First-principles data

| Compound | Symmetry | System | Functional | Remark | Heat of formation [eV/atom] | measured |
|---|---|---|---|---|---|---|
| Pb$_2$BiTaO$_6$ | R$\bar{3}$ | - | r2SCAN+rVV10 | doubtful: it includes the strain energy of another functional's geometry | -2.01 | - |
| PtTaVS$_6$ | - | ultrathin sheet | LDA | - | -0.76 | - |
| SrMnSO$_2$ | P4/mmm | - | LDA | - | -1.86 | - |
| RhCo$_2$Ni | Pmm2 | - | PBE | - | 0.03 | - |
| Zn$_3$Sb$_2$P$_4$ | P$\bar{4}$3m | - | r2SCAN | - | 0.19 | - |
| WNbSe$_2$Te$_2$ | P3m1 | - | optB88-vdW | - | -0.41 | - |
| In$_2$Ga$_2$N$_3$Sb | Pm | - | PBE | doubtful: it includes the strain energy of another functional's geometry | -0.04 | - |
| V$_2$N | P4$_2$/mnm | - | SCAN | - | -1.02 | V2N (P-31m): formation enthalpy = -264.5 kJ/mol, or -0.9138 eV/atom (298 K) |
| B2 AuZn | Pm-3m | - | PET-OMat-S (machine-learned potential) | - | -0.22 | formation enthalpy = -46.1 kJ/mol (298 K) |
| Co$_3$Pd | Imm2 | moments aligned ferromagnetically | PBEsol | - | 0.08 | - |
| NbRh | P4/mmm | - | rSCAN | - | -0.46 | - |
| RhCu$_2$ | I4/mmm | - | PBEsol | - | 0.08 | - |